{"formula": "ordered Hf0.5Zr0.5O2", "sg": "P-1, triclinic", "case": "point defect Mn_i, atomically ordered alloy", "xc": "DFT (r2SCAN)", "remark": "a lower state may be missing", "no. of unpaired e⁻ (charge +4)": 3, "no. of unpaired e⁻ (charge +3)": 4, "no. of unpaired e⁻ (charge +2)": 3, "no. of unpaired e⁻ (charge 0)": 3, "no. of unpaired e⁻ (charge -1)": 2, "no. of unpaired e⁻ (charge -2)": 1}
{"formula": "CoSi2 (cobalt disilicide)", "sg": "Fm-3m, cubic", "case": "random substitution of silicon by cobalt, 5.8 per 100 lattice sites, i.e. 9% of the Si sublattice, ferromagnetic initialization", "xc": "DFT (PBEsol)", "rough proportion of the projected density of states (PDOS) at the Fermi energy due to cobalt [%]": 87, "rough proportion of the projected density of states (PDOS) at the Fermi energy due to silicon [%]": 13}
{"formula": "Pca2_1 ZrO2:Mg with 3.12% Mg on the cation sublattice and 1.56% compensating plus 1.56% uncompensated V_O on the O sublattice", "case": "zero pressure, one Zr31MgO62 SQS", "xc": "DFT (PBEsol)", "remark": "not checked against measurements", "bulk modulus K (VRH) [GPa]": 199, "VRH shear modulus [GPa]": 94}
{"formula": "hexagonal La2O3", "sg": "P-3m1", "case": "Ge on La's site next to interstitial O, charge 0, spin 1/2, about C1 symmetry, nucleus: O with 1 Ge at 1.76 Å and 3 La at 2.55 to 3.11 Å, part of the defect, 2.19 Å from the atom with the most spin", "xc": "hybrid DFT (HSE06)", "remark": "this charge is never the stable one", "atomic p spin population ρp (PAW sphere) [electrons]": 0.340}
{"formula": "monoclinic hafnium dioxide", "sg": "P2_1/c, monoclinic", "case": "point defect Ca_Hf, charge -1, spin 1/2, about C1 symmetry, nucleus: Ca with 7 O at 2.20 to 2.41 Å, part of the defect, 2.28 Å from the atom with the most spin", "xc": "DD-PBE0 on HSE06 geometries", "remark": "this charge is never the stable one; the isotropic part lacks core polarization", "A_iso(⁴³Ca) [MHz]": 2.01, "anisotropic ⁴³Ca hyperfine constant b (A∥ = a + 2b) [MHz]": -0.28}
{"formula": "α-AlF3(01-12), six-coordinated site", "case": "ligand transfer F* + HBr → Br* + HF, which hands Br to a top Al atom (originally bonded to 6 F), surface unit cell of 1.92 nm²", "xc": "rev-vdW-DF2//r²SCAN+rVV10", "remark": "not checked against measurements", "ΔE_ads before reaction (negative if bound) [eV]": -0.84, "reaction energy at infinite separation of both reactants and products [eV]": 0.38, "ΔE from separated reactants to adsorbed products, prior to desorption [eV]": -0.98, "E_des(product) [eV]": 1.36}
{"formula": "the aqueous oxidation of the Ge-Si bond of Ge(OH)2-Si on an edge of a ten-atom cage cut from silicon and capped with H, as on a (100) face, with Si elsewhere (a cluster model of SiGe) by HO2⁻", "case": "3 further explicit waters, etchant at 1 mol/L, multistep oxidation", "xc": "ωB97M-V/SMD//B3LYP-D4", "remark": "this method missed its lab check", "Eel(reactant complex) − Eel(separated reactants) [kJ/mol]": -65.9, "electronic energy of transition state 1 (silicon–oxygen bond formation) referenced to the infinitely separated reactants [kJ/mol]": -42.1, "ΔE_INT with the bond unbroken vs. separated reactants [kJ/mol]": -72.2, "electronic energy of the second transition state relative to the separated reactants (Ge-O forms, Ge-Si breaks and O-O breaks) [kJ/mol]": -46.0, "relative electronic energy of the product complex (separated reactants set to zero) [kJ/mol]": -492.7}
{"formula": "α-cristobalite SiO2(101) with 4.9 single silanols per nm²", "case": "C atom (bonded to 3 H and C; one of 10 alike) of intact adsorbed bis(N,N'-diisopropylacetamidinato)magnesium, coverage 0.61 per nm²", "xc": "PBEsol ΔSCF on r²SCAN+rVV10 geometries", "remark": "not checked against measurements; at best metastable, as a reacted form is lower", "core-level C 1s binding-energy shift (relative to C bonded to 3 H and C in gaseous Mg(iPr-amd)2, a mean over 10 such atoms) [eV]": -0.06}
{"formula": "B1 lead sulphide", "case": "point defect Ni_i", "xc": "r²SCAN+rVV10", "closest nickel–sulfur distance, charge state +2 [Å]": 2.31, "closest nickel–sulfur distance, charge state +1 [Å]": 2.19}
{"formula": "saddle-point configuration for an inward O hop at the Rh(111) surface", "case": "most weakly bound O adatom at a coverage of 14.2 atoms/nm² (8 per cell), the rest remaining adsorbed, between its most stable surface site and its most stable subsurface site within 2.15 Å of the surface", "xc": "rev-vdW-DF2", "remark": "the saddle leads to a state with a displaced host atom", "lower of the two O vibrational frequencies perpendicular to the path (host atoms fixed) [cm-1]": 340, "higher frequency of the two O modes orthogonal to the reaction coordinate in a rigid host [cm-1]": 388}
{"formula": "beta-gallia", "sg": "C2/m, monoclinic", "case": "F_O–V_Ga center, Ga site with 4 O neighbours at a mean 1.84 Å and O site with 3 Ga neighbours at a mean 1.91 Å, magnetic moment 2 μ_B at q = 0 and 1 μ_B at q = -1", "xc": "HISS", "remark": "this method missed its lab check", "acceptor ionization energy (0/-1) [eV]": 1.71, "(0/-1) acceptor level below the conduction band [eV]": 3.69}
{"formula": "splitting of surface-bound CH3CH(CH3)OH into surface-bound CH3CH(CH3)O and H on the molybdenum (110) surface already carrying 2.3 ethylcyclopentadienyl ligands per square nanometer", "case": "1.75 nm² surface supercell", "xc": "r²SCAN+rVV10//rev-vdW-DF2", "remark": "the same calculation in rev-vdW-DF2 missed its lab check on clean surfaces' barriers; any barrier to entering the layer is left out", "transition-state energy referenced to the vapour-phase reactant [eV]": -0.47}
{"formula": "fluorinated α-Al2O3(0001) with 10.2 F/nm²", "case": "reaction Al(NMe3)* + NMe3(g) → Al(NMe3)2* at a top Al atom (originally bonded to 3 F and 3 O), reconstructed surface, 1.37 nm² cell", "xc": "r²SCAN+rVV10", "remark": "not checked against measurements; a state may be metastable; the surface has many rebuilt forms, and lower ones may exist", "energy change on ligand uptake [eV]": -0.33}
{"formula": "glassy Al2SiO5", "case": "one Ne atom, at one cell's bottleneck, in a ring of 2 Al, 3 Si and 5 O atoms, centred 1.62 Å from the nearest atom of the undisturbed glass, closest contact Ne to O 2.20 Å", "xc": "transition-state theory on r²SCAN+rVV10", "remark": "not checked against measurements; a learned potential made the glass; uncertain by an order of magnitude or more; a real film may be far more permeable", "log_10 of the 25 °C dilute-gas permeability through that cell, expressed in mol s⁻¹ m⁻¹ Pa⁻¹": -42.2, "log_10 of the 200 °C dilute-gas permeability through that cell, expressed in mol s⁻¹ m⁻¹ Pa⁻¹": -31.8, "log_10 of the 400 °C dilute-gas permeability through that cell, expressed in mol s⁻¹ m⁻¹ Pa⁻¹": -26.6, "log_10 of the 900 °C dilute-gas permeability through that cell, expressed in mol s⁻¹ m⁻¹ Pa⁻¹": -21.2}
{"formula": "HfSiO4", "sg": "I41/amd", "case": "Ti on Hf's site next to a vacancy of Hf, charge -2, atom: O with 1 O at 1.49 Å and 1 Si at 1.70 Å, 1.8 Å from the defect", "xc": "HSE06 ΔSCF on r²SCAN geometries", "remark": "such values missed their lab check", "O 1s BE shift vs. pristine crystal [eV]": 1.56}
{"formula": "extra W atom in organosilicate glass (SiCOH) with one methyl group to three Si", "case": "total charge +1, sample mean over the set of cells", "xc": "r²SCAN+rVV10 on r²SCAN geometries", "remark": "not checked against measurements; the glass is a bond-switching model; charge or spin leaves the guest in some cells; an electronic state is unsure; a lower path may be missing; a saddle is unconfirmed", "diffusion barrier for 10 Å of travel starting at the global-minimum site [eV]": 2.97}
{"formula": "silicon (100) surface, initially bare with p(2×2) buckled dimers, with 5.1 × 10¹⁴ I atoms/cm² adsorbed", "case": "surface unit cell of 1.18 nm²", "xc": "HSE06//r²SCAN+rVV10", "remark": "r2SCAN+rVV10 missed its lab check on level shifts", "shift of the vacuum level from the unmodified surface, relative to the potential deep in the slab [eV]": 0.20}
{"formula": "coherent epitaxial Si0.5Ge0.5 film on Si(001)", "case": "Ge atom (bonded to 2 Si at 2.39 to 2.62 Å and 2 Ge at 2.45 to 2.51 Å; 3.5 Å from the defect's centre; 2.4 Å into the Si0.5Ge0.5 from the interface) at a Ge vacancy (charge -2; 4.9 Å into the Si0.5Ge0.5 from the interface) in a stack", "xc": "HSE06 ΔSCF", "remark": "atoms' shifts narrowly missed their lab check; one small model of the interface", "Ge 2p core-level shift relative to the mean binding energy inside defect-free Si0.5Ge0.5 [eV]": -0.84}
{"formula": "one Na adatom on the clean monoclinic ZrO2(-111) surface", "xc": "HSE06//r²SCAN+rVV10", "remark": "the same calculation in r2SCAN+rVV10 missed its lab check on barriers", "hopping diffusion barrier E_hop along the lowest-barrier direction [eV]": 0.410, "hopping diffusion barrier along the second easiest direction [eV]": 0.498}
{"formula": "reaction Si2H6* + Cl* → SiH3SiH2* + HCl* on Co/Si-terminated CoSi(100) precovered with 8.5 Cl per nm²", "case": "1.17 nm² surface supercell", "xc": "harmonic transition-state theory on r²SCAN+rVV10//rev-vdW-DF2", "remark": "the same calculation in rev-vdW-DF2 missed its lab check on clean surfaces' barriers; the surface itself rearranges; the layer rearranges into a higher form than its reference, and a lower one may exist; the slab's lower magnetic state isn't used", "log10 of the reverse reaction rate per site in s⁻¹ at unit coverages and 300 °C": -0.6}
{"formula": "LaF3(0001)", "case": "ligand transfer F* + MoO2Cl2 → Cl* + MoO2FCl, which hands Cl to a top La atom (originally bonded to 9 F), 1.33 nm² cell", "xc": "rev-vdW-DF2//r²SCAN+rVV10", "remark": "r2SCAN+rVV10 missed its lab check on barriers; a higher saddle may lie on the way; a lower path may exist; other bonds change too", "energy barrier of the back reaction from the adsorbed products [eV]": 0.24}
{"formula": "non-crystalline In–Ga–Zn oxide with [In]:[Ga]:[Zn] = 1:3:6", "case": "Zn atom (bonded to 4 O at 1.93 to 2.02 Å) (the higher in coupling of 2 such), non-defective cell, melt-quench realization 5", "xc": "HSE06 on r²SCAN geometries", "remark": "such values missed their lab check; a learned potential made the glass", "C_Q(⁶⁷Zn) [MHz]": 26.8}
{"formula": "amorphous InGaZnO4 (cooled at 3 K/ps)", "case": "O atom (bonded to 1 In, 1 Ga and 1 Zn; 3.46 Å from the defect) at an O vacancy (charge 0; the missing O was bonded to 1 In, 1 Ga and 1 Zn; nearest metals Zn at 1.5 Å, In at 1.6 Å, Ga at 2.6 Å, Ga at 3.3 Å and In at 3.7 Å)", "xc": "DFT (r2SCAN)", "remark": "such values missed their lab check; a learned potential made the glass", "oxygen-17 quadrupolar coupling C_Q [MHz]": 5.73, "quadrupolar asymmetry parameter ηQ": 0.21}
{"formula": "gallium zinc oxide (amorphous, 1 Ga per 5 Zn)", "case": "O atom (bonded to 1 Ga and 2 Zn; 2.35 Å from the defect) at an O vacancy holding one H (charge -1; as H on metal; the missing O was bonded to 1 Ga and 3 Zn; nearest metals Zn at 1.6 Å, Zn at 2.2 Å, Zn at 2.2 Å, Ga at 2.3 Å and Zn at 3.3 Å)", "xc": "LAK on r²SCAN geometries", "remark": "such values missed their lab check; a learned potential made the glass; it may ionize in a larger cell; metals trap two of the electrons, and in HSE06 such forms are almost never as stable as charge +1", "oxygen-17 quadrupolar coupling C_Q [MHz]": 3.53}